DFT results

We ran PET-MAD-S 1.6 (machine-learned potential) on Lu6 Se5 (C2/m) and found that its Voigt–Reuss–Hill shear modulus is 48.11 GPa, its aggregate Young's modulus Y (VRH) is 120.1 GPa, its polycrystalline Poisson's ratio ν (Hill average) is 0.248, its polycrystalline longitudinal elastic wave velocity vl is 3.921 km/s, its polycrystalline shear wave velocity is 2.270 km/s and its ΘD (elastic) is 262.4 K.

When Pb1 Ti3 (Cmcm) is calculated with PET-OMat-S (machine-learned potential), the Voigt–Reuss–Hill shear modulus is 23.41 GPa, the aggregate Young's modulus Y (VRH) is 65.30 GPa, the polycrystalline Poisson's ratio ν (Hill average) is 0.394, the polycrystalline longitudinal elastic wave velocity vl is 4.149 km/s, the polycrystalline shear wave velocity is 1.732 km/s and the ΘD (elastic) is 219.9 K.

When Bi2 S1 Sb2 Te5 (P2/m) is calculated with PET-MAD-S 1.6+D3(BJ) (machine-learned potential), the Voigt–Reuss–Hill shear modulus is 17.42 GPa, the aggregate Young's modulus Y (VRH) is 43.80 GPa and the polycrystalline Poisson's ratio ν (Hill average) is 0.257.

We ran MACE-MPA-0 (machine-learned potential) on Cr3Si-type Mo3Sn and found that its Voigt–Reuss–Hill shear modulus is 108.2 GPa, its aggregate Young's modulus Y (VRH) is 286.2 GPa, its C11 is 457.1 GPa, its C12 is 174.5 GPa, its C44 is 90.42 GPa and its polycrystalline Poisson's ratio ν (Hill average) is 0.323.

When Sc2Rh4Zn2B (I4/mmm) is calculated with MACE-MPA-0 (machine-learned potential), the Voigt–Reuss–Hill shear modulus is 32.60 GPa, the aggregate Young's modulus Y (VRH) is 91.23 GPa, the C11 is 268.0 GPa, the C12 is 70.14 GPa, the C13 is 121.0 GPa and the C33 is 199.9 GPa.

We ran GGA-PBEsol on Cd5 S4 Te2 Zn1 (P3m1) and found that its Voigt–Reuss–Hill shear modulus is 15.22 GPa, its aggregate Young's modulus Y (VRH) is 41.68 GPa, its C11 is 72.19 GPa, its C12 is 43.19 GPa, its C13 is 39.65 GPa and its C33 is 92.21 GPa.

When C4Cl3CoO4Ge (R3) is calculated with rVV10, the Voigt–Reuss–Hill shear modulus is 4.27 GPa, the aggregate Young's modulus Y (VRH) is 11.33 GPa, the C11 is 17.81 GPa, the C12 is 10.34 GPa and the C13 is 3.41 GPa.

When F3 I1 Pd1 Rb2 (Amm2) is calculated with SevenNet-l3i5 (machine-learned potential), the Voigt–Reuss–Hill shear modulus is 7.07 GPa, the aggregate Young's modulus Y (VRH) is 18.32 GPa, the polycrystalline Poisson's ratio ν (Hill average) is 0.295, the polycrystalline longitudinal elastic wave velocity vl is 2.353 km/s, the polycrystalline shear wave velocity is 1.268 km/s and the ΘD (elastic) is 144.3 K.

When Cu1 Gd1 O2 (R-3m) is calculated with SevenNet-l3i5 (machine-learned potential), the Voigt–Reuss–Hill shear modulus is 29.59 GPa, the aggregate Young's modulus Y (VRH) is 81.53 GPa, the C11 is 153.0 GPa, the C12 is 62.19 GPa, the C13 is 87.57 GPa and the C33 is 268.8 GPa.

When Al1 In1 O3 (R3c) is calculated with MACE-MPA-0+D3(BJ) (machine-learned potential), the Voigt–Reuss–Hill shear modulus is 95.71 GPa, the aggregate Young's modulus Y (VRH) is 242.5 GPa, the C11 is 360.5 GPa, the C12 is 156.6 GPa, the C13 is 90.44 GPa and the C33 is 228.7 GPa.

We ran r²SCAN on O2 Rb1 Y1 (P6_3/mmc) (under 10 GPa pressure) and found that its Voigt–Reuss–Hill shear modulus is 63.42 GPa, its aggregate Young's modulus Y (VRH) is 163.8 GPa, its C11 is 242.8 GPa, its C12 is 93.90 GPa and its C13 is 75.55 GPa.

When B1 Fe6 Si2 (P-62m) is calculated with PET-OMat-S (machine-learned potential), the Voigt–Reuss–Hill shear modulus is 85.33 GPa, the aggregate Young's modulus Y (VRH) is 222.4 GPa, the C11 is 304.0 GPa, the C12 is 164.7 GPa, the C13 is 135.9 GPa and the C33 is 238.6 GPa.

When Pd1 Pt1 Se1 Te3 (P3m1) is calculated with PET-OMAD-S (machine-learned potential), the Voigt–Reuss–Hill shear modulus is 27.15 GPa, the aggregate Young's modulus Y (VRH) is 71.83 GPa, the C11 is 132.9 GPa, the C12 is 47.38 GPa, the C13 is 50.97 GPa and the C33 is 71.50 GPa.

When hcp platinum is calculated with CHGNet 0.3.0 (machine-learned potential), the Voigt–Reuss–Hill shear modulus is 23.71 GPa, the aggregate Young's modulus Y (VRH) is 68.71 GPa, the energy relative to the face-centred cubic (fcc) structure is 4.28 meV atom⁻¹ and the polycrystalline Poisson's ratio ν (Hill average) is 0.449. Experimentally, Pt (Fm-3m) has a shear modulus of 64 GPa (approximate, depends on sample preparation). Experimentally, Pt (fcc, Fm-3m) has a Young's modulus of 170 GPa (293 K) and a Poisson's ratio of 0.39 (293 K).

We ran MACE-MPA-0 (machine-learned potential) on Ba4 Ca1 O5 (I4/m) (lattice parameters set to Sr4CaO5 values) and found that its Voigt–Reuss–Hill shear modulus is 55.49 GPa, its aggregate Young's modulus Y (VRH) is 147.6 GPa, its C11 is 264.1 GPa, its C12 is 107.8 GPa, its C13 is 73.06 GPa and its C33 is 270.5 GPa.

When Ba1 Cl2 Hg1 O2 Pb1 (Cm) is calculated with MACE-MPA-0+D3(BJ) (machine-learned potential), the Voigt–Reuss–Hill shear modulus is 14.52 GPa, the aggregate Young's modulus Y (VRH) is 38.40 GPa, the polycrystalline Poisson's ratio ν (Hill average) is 0.323, the polycrystalline longitudinal elastic wave velocity vl is 2.926 km/s, the polycrystalline shear wave velocity is 1.498 km/s and the ΘD (elastic) is 173.8 K.